DFT results

HSEsol predicts that MgLu2N [P63/mmc] (on the lattice of MgSc2N) has a calculated electronic band gap of 0.00 eV.